[r2SCAN] monoclinic Nb2Cd2O7 (#12): calculated band gap = 3.7 eV
[HSE06] Mn2PAs (Pmn21): calculated band gap = 0.0 eV
[WC] (110)-oriented tetragonal AgTi2Zr3 surface (#123), film 6.5 angstroms in thickness: calculated band gap = 0.0 eV
[GW (G0W0 from r²SCAN)] BaZrF6 (Cmme): calculated band gap = 10.5 eV
[r2SCAN] RbInPo (Cmcm), (001) surface, 11.0 Å film: calculated band gap = 0.7 eV
[r2SCAN] HgMgS2, thin film exposing the (010) face, around 9 Å in thickness, indices relative to the ordered structure's axes, outermost Hg exchanged for Cd: calculated band gap = 2.0 eV
[HISS] 1T-NbTe2: calculated band gap = 0.0 eV [lab value: NbTe2 (C2/m): band gap = 0 eV (a metal, no gap)]
[r2SCAN] AgCu7, (100) film, about 7 Å thick, with Ni for the outermost Ag: calculated band gap = 0.0 eV
[BEEF-vdW] LaPd4Sn6 (I-42m): calculated band gap = 0.0 eV
[PBEsol+DMFT] (010)-oriented monoclinic Ga3Co7 surface (#12), film 4.0 angstroms in thickness: calculated band gap = 0.0 eV
[mBEEF] Pd3CuIn2 (P4/mmm): calculated band gap = 0.0 eV
[HSE03] orthorhombic TiPt4Si3 (#35): calculated band gap = 0.0 eV
[LDA] tetragonal AlNb (#129): calculated band gap = 0.0 eV
[HSE06] (100)-oriented tetragonal Al2Ga3N2P3 surface (#119), film 3.6 angstroms in thickness (remark: doubtful: the cells may differ in a second way, such as a distortion that only some of them made, so their differences needn't come from the stated change): calculated band gap = 2.0 eV
[r2SCAN] SrYAuSe3, (010) film, about 8 Å thick (on the ordered crystal's own axes), with Te for the outermost Se: calculated band gap = 1.4 eV
[rMGGAC] orthorhombic Sn2Pb2Se3Te (#38): calculated band gap = 0.4 eV
[WC] CdZnS2 (Pna21), (100) surface, 10.2 Å film: calculated band gap = 1.7 eV
[r2SCAN] (110)-oriented monoclinic Pt2CoGe4 surface (#12), film 9.5 angstroms in thickness: calculated band gap = 0.0 eV
[r2SCAN] (010)-oriented monoclinic TiZrTe3 surface (#11), film 7.6 angstroms in thickness (remark: doubtful: the gap is so narrow that the bands may be crossed or inverted): calculated band gap = 0.1 eV
[HSE06] HfCoSi (P4/nmm), (100) surface, 5.5 Å film: calculated band gap = 0.0 eV
[rVV10] rhombohedral PtSnTiS6 (#146), two-dimensional structure, layer count 3: calculated band gap = 0.6 eV
[HSE06] MgAgCu2 (I4/mmm): calculated band gap = 0.0 eV
[WC] (110)-oriented tetragonal GaInSb2 surface (#122), film 13.4 angstroms in thickness: calculated band gap = 0.6 eV [lab value: bulk Ga0.5In0.5Sb (alloy, F-43m): band gap = 0.43 eV]
[HISS+SOC] tetragonal AlCu2BSe4 (#82): calculated band gap = 3.0 eV